{"formula": "MgZn3Se4", "sg": "P-43m", "case": "Ti in an interstitial position, ordered phase of the alloy", "xc": "r²SCAN with HSE06 band edges", "remark": "a lower state may be missing; such peaks were too low in GaN", "free-to-bound emission peak (radiative hole capture, initial q = +1) [eV]": 1.28}
{"formula": "C diffusion along the coincidence interface of Ir(111) with N-terminated wurtzite AlN(000-1)", "case": "4:3 heterointerface supercell, azimuthal angle 30°, misfit strain of 1% and 1% accommodated in AlN", "xc": "GGA-PBEsol", "remark": "the same calculation in r2SCAN missed its lab check; an idealized interface", "energy penalty for substitutional occupancy by C relative to its most stable state there [eV]": 0.90, "relative energy of interstitial C, referenced to the most stable C state there [eV]": 0.00}
{"formula": "crystalline GaSb (F-43m) containing 6.25 Ge_Ga impurities per hundred Ga sites (1.1×10²¹ cm⁻³)", "case": "ordered doping with neutral centers, lattice parameters constrained to undoped r2SCAN+rVV10 values, excluding spin-orbit coupling", "xc": "r²SCAN", "remark": "not checked against measurements", "CBM-referenced L-valley energy of the dopant-free host [eV]": 0.195, "dopant-induced change in the L-valley offset from the conduction band edge [eV]": 0.130, "height of the valley at 0.81 of the Γ-to-X distance above the bottom of the conduction band in the pure host [eV]": 0.559, "(EΔ − Ec)_doped − (EΔ − Ec)_undoped for the conduction valley at k = 0.81 ΓX [eV]": 0.074}
{"formula": "S adsorbed on clean Ge(100)-p(2×2) with tilted dimers, 1.6 atoms/nm²", "case": "reaction 1/2 S2(g) → S(surface), simulation cell with a 1.28 nm² cross-section parallel to the surface", "xc": "rev-vdW-DF2//r²SCAN+rVV10", "remark": "r2SCAN+rVV10 missed its lab check on metals; a rebuilt layer, which a real surface needn't reach", "average reaction energy from zero to this coverage [eV]": -1.74, "mean ΔE_rxn from 0.8 nm⁻² up to this coverage [eV]": -2.07}
{"formula": "amorphous In-Ga-O with In:Ga = 1:1", "case": "O atom (bonded to 3 In and 1 Ga; 2.65 Å from the defect) at an O vacancy (charge 0; the missing O was bonded to 3 In and 1 Ga; nearest metals In at 1.7 Å, Ga at 1.8 Å, In at 2.2 Å, In at 2.6 Å and Ga at 3.0 Å)", "xc": "LAK on r²SCAN geometries", "remark": "such values missed their lab check; a learned potential made the glass", "¹⁷O NMR quadrupolar coupling parameter C_Q [MHz]": 2.17}
{"formula": "tetragonal SrTiO3", "sg": "I4/mcm", "case": "Au on Ti's site, net spin 1 μB at charge 0 and 0 μB at charge -1", "xc": "HISS", "remark": "one charge is never the lowest (negative U); depends on the cell's size; may include a distortion of the host itself; such barriers missed their lab check, and real ones can be far lower", "classical barrier to electron trapping by the defect in charge state 0, from configuration-coordinate curves [eV]": 0.05, "Marcus activation energy for electron capture by the defect in charge state 0 [eV]": 0.05, "classical hole capture barrier at charge -1 from the configuration coordinate diagram [eV]": 0.18, "Marcus activation energy for hole capture by the defect in charge state -1 [eV]": 0.12}
{"formula": "nitrogen-substituted ZrO2 in the antipolar orthorhombic Pbca structure (3.12% of anion sites substituted, compensating vacancies on 1.56% of oxygen sites)", "case": "clamping: polar-phase (111) plane at -2% biaxial strain, orientation: lowest in energy for this phase, cell: Zr32O61N2", "xc": "r²SCAN+rVV10", "cell volume divided by the number of cation sites [Å3]": 33.13, "mean in-plane stress (tensile positive) [GPa]": -7.5}
{"formula": "AlN(10-10) passivated with NH2 on Al and H on N, one on each top-layer atom", "case": "reaction N-H* + N-Ta(NH2)4* → (N)2Ta(NH2)3* + NH3 (condensation; following N-H* + TaCl5 → N-TaCl4* + HCl and then N-TaCl4* + NH3 → N-TaCl3(NH2)* + HCl and then N-TaCl3(NH2)* + NH3 → N-TaCl2(NH2)2* + HCl and then N-TaCl2(NH2)2* + NH3 → N-TaCl(NH2)3* + HCl and then N-TaCl(NH2)3* + NH3 → N-Ta(NH2)4* + HCl; the grafted Ta is bonded to one N of the surface), cell cross-section 0.93 nm² parallel to the surface", "xc": "HSE06-D3(BJ)//r²SCAN+rVV10", "remark": "not checked against measurements; a surface group had already gained or lost an atom, unlike in the equation; the initial surface has a lower form; the starting fragment isn't quite the equation's", "reaction energy with products at infinite separation [eV]": 0.99, "overall reaction energy to separated products, best site found [eV]": 0.09, "reaction energy, final state = products on the surface before desorption [eV]": 0.01}
{"formula": "reaction Rh(acac)(CO)2* → Rh(CH3C(O)CHC(CH2)O)(CO)2* + H* on Rh(211) precovered with 1.7 acac per nm²", "case": "1.78 nm² cell, acac: acetylacetonate", "xc": "rev-vdW-DF2", "remark": "this method missed its lab check on clean surfaces' barriers", "activation barrier relative to the adsorbed reactant [eV]": 1.08}
{"formula": "clean β-Si3N4(0001) surface", "case": "F atom (bonded to C; one of 3 alike) of intact adsorbed CF4, at a coverage of 0.67/nm²", "xc": "r²SCAN ΔSCF on r²SCAN+rVV10 geometries", "remark": "not checked against measurements; the surface is metastable, as it has a lower form; at best metastable, as a reacted form is lower; less sure, as electrons probably drifted into a level that the hole pulls down", "ΔBE(F 1s) vs. F bonded to C in CF4(g) [eV]": 0.41, "final-state term of ΔBE(F 1s) vs. gas-phase CF4 (reference F bonded to C) [eV]": -1.18}
{"formula": "amorphous SiO2 with 4.1 OH per nm²", "case": "band of the symmetric Si-O stretch of O bonded to C and Si (mixed with the Si-C stretch of CH2 bonded to C and Si; one mode per cell) at the reacting site after the step O-H* + Si(nPr)(OMe)3 → O-Si(nPr)(OMe)2* + MeOH, 1.5 nm² cell", "xc": "r²SCAN+rVV10", "remark": "one small patch, and a learned potential made the glass; the product may have lower forms", "mean length of the bonds involved in the stretch [Å]": 1.639, "Cartesian interatomic force constant along the bond [eV/Å²]": 23.7, "proportion of the band due to the named motion [%]": 32}
{"formula": "4H-SiC", "sg": "P63mc", "case": "Ge on Si's site next to interstitial H, on the quasi-cubic site of Si, net spin 0 μB at charge +1 and 1 μB at charge 0, in a metastable form at charge +1", "xc": "HSE", "remark": "one charge is never the lowest (negative U)", "total mass-weighted distortion ΔQ (+1/0) [amu^½ Å]": 1.67, "largest single-atom relaxation between charge states +1 and 0 [Å]": 1.16}
{"formula": "In-Ga-Zn oxide (amorphous, 3:1:1 metal atomic ratio)", "case": "Zn atom (bonded to 4 O at 2.00 to 2.08 Å), quenched structure 7, no defects", "xc": "r²SCAN with semicore states", "remark": "such values missed their lab check; a learned potential made the glass", "QCC C_Q for Zn-67 [MHz]": 21.5}
{"formula": "In-Ga-Zn oxide (amorphous, 1:2:1 metal atomic ratio)", "case": "O atom (of those within 4 Å) whose 1s level changes most at an O vacancy holding one H (charge +1)", "xc": "r²SCAN", "remark": "such values missed their lab check; a learned potential made the glass; some sites include a lasting rearrangement of the glass", "mean abs(C_Q) of ¹⁷O over 3 sites coordinated by 1 In, 1 Ga and 1 Zn [MHz]": 5.83}
{"formula": "In-Ga-Zn oxide (amorphous, 1:4:1 metal atomic ratio)", "case": "O atom (bonded to 3 Ga; 3.44 Å from the defect) at an O vacancy (charge 0; the missing O was bonded to 2 Ga; nearest metals Ga at 1.7 Å, Ga at 1.7 Å, Zn at 2.7 Å, Ga at 2.9 Å and Zn at 3.1 Å)", "xc": "LAK on r²SCAN geometries", "remark": "such values missed their lab check; a learned potential made the glass", "¹⁷O NMR quadrupolar coupling parameter C_Q [MHz]": 3.10}
{"formula": "GaAlAs2 in the P-4m2 structure with 3.12% substitution of Al by Mg (3.4×10²⁰ cm⁻³)", "case": "chemically ordered alloy, periodic neutral impurities, r2SCAN lattice of the undoped host, spin-orbit coupling neglected", "xc": "r²SCAN", "remark": "the same calculation in HSE06 missed its lab check", "energy upshift ΔE of the fundamental absorption edge [eV]": 0.130, "hole optical mass [m_0]": 0.496, "ωp (unscreened) [eV]": 0.975}
{"formula": "a perfect crystal of WC-type TaN", "case": "pulled normal to (0001) at 0 K with the lateral lattice held and no shear, in its smallest cell, which allows no slip, tension positive", "xc": "GGA-PBEsol", "normal stress at 33.75% strain [GPa]": 112.7, "normal stress at 34.5% strain [GPa]": 112.4, "normal stress at 36% strain [GPa]": 111.5, "normal stress at 39% strain [GPa]": 108.2, "normal stress at 42% strain [GPa]": 103.6}
{"formula": "ferroelectric orthorhombic hafnia", "case": "O–Si defect pair (O_i–Si_Hf), charge -1, spin 1/2, about C1 symmetry, nucleus: O with 1 Si at 1.76 Å, 1 O at 1.98 Å and 2 Hf at 2.13 to 2.26 Å, part of the defect and with the most spin", "xc": "HSE", "remark": "this charge is never the stable one; the electron may be partly the host's own", "¹⁷O principal hyperfine coupling constant (smallest in magnitude) [MHz]": 9.03, "principal component of A(¹⁷O) with the second-largest magnitude [MHz]": 10.5, "principal component of A(¹⁷O) with the largest absolute value [MHz]": -237, "core correction A1c to the ¹⁷O Fermi-contact hyperfine coupling [MHz]": 70.5}
{"formula": "Ga vacancy near the interface of SiO2 on the polar faces of GaN", "case": "GaN (0001) Ga-face against SiO2, interface 1, 3.3 Å into GaN, site bonded to 4 N", "xc": "TASK", "remark": "one site in one model; a metastable level in HSE06; the defect moves or rebonds away from this site; the same calculation in HSE06 missed its lab check", "energy of the +3/0 transition level relative to the valence-band edge of GaN [eV]": 0.27}
{"formula": "aqueous cleavage of the Si-O bond of Si(OH)3-OAl(OH)3⁻ (a cluster model of a silicate of Al) by HF with H3O⁺", "case": "3 additional explicit water molecules, 1 M preassociated etchant, associative pathway", "xc": "LC-ωPBE-D3(BJ)/SMD//B3LYP-D4", "remark": "this method missed its lab check; the metal has fewer neighbors than in many solids, so may react far more easily than its film; the metal may hold too few waters; forms with a further bridge, which can be much lower, were left out", "Gibbs energy of activation at 25 °C taken as the largest increase from the reactants or any preceding minimum [kJ mol⁻¹]": 46.5, "log10(k_Eyring/s⁻¹) per bond at 25 °C with 1 mol/L pre-associated etchant": 4.6}
{"formula": "film of HfO2 on SiO2-covered Si(110)", "case": "O atom (bonded to 4 Hf at 2.11 to 2.35 Å; 2.1 Å from the defect's centre; 1.6 Å into the amorphous HfO2 from the SiO2/HfO2 interface nearest the channel's upper face) at an O vacancy (charge 0; 3.5 Å into the amorphous HfO2 from the SiO2/HfO2 interface nearest the channel's upper face) in a stack", "xc": "HSE06 ΔSCF", "remark": "atoms' shifts narrowly missed their lab check; one small model of the interface", "O 1s binding energy shift with respect to the same atom without the defect [eV]": 0.07}
{"formula": "HZO", "sg": "Pc", "case": "H–La defect pair (H_i–La_Hf), polar orthorhombic phase, Hf and Zr in alternate (001) planes, charge +1, spin 1/2, about C1 symmetry, nucleus: La with 8 O at 2.30 to 2.94 Å and 1 H at 2.92 Å, part of the defect, 2.31 Å from the atom with the most spin", "xc": "DD-PBE0 on HSE06 geometries", "remark": "a lower, rearranged state exists; the isotropic part lacks core polarization", "isotropic hyperfine constant a_iso of ¹³⁹La [MHz]": 122, "¹³⁹La dipolar hyperfine term A_dip (A∥ = A_iso + 2A_dip) [MHz]": 48.8}
{"formula": "OH-terminated α-Al2O3(0001) with a bridging-OH coverage of 15.3 per nm²", "case": "reaction O-H* + MnCp2 → O-Mn(C5H5)* + CpH (first ligand exchange), cell cross-section 1.37 nm² parallel to the surface", "xc": "r²SCAN+rVV10", "remark": "this method missed its lab check on barriers; a higher saddle may lie on the way; a spin crossing wasn't calculated; the saddle covers only a later part of the step; the saddle covers only part of the step", "activation energy of the reverse reaction starting from the adsorbed products [eV]": 0.11}
{"formula": "pristine (111) facet of Al", "case": "ordered monolayer of the phosphonic acid C12H27O3P (R-PO(OH)2 → RPO3H* + ½ H2, R = dodecyl), grafting density 3.63 molecules/nm², 1 per simulation cell", "xc": "r²SCAN+rVV10 on rev-vdW-DF2 geometries", "remark": "not checked against measurements; a thicker slab binds a little more weakly", "average reaction energy per adsorbate (uncoated surface and gas as reference, negative = favourable) [eV]": -3.44}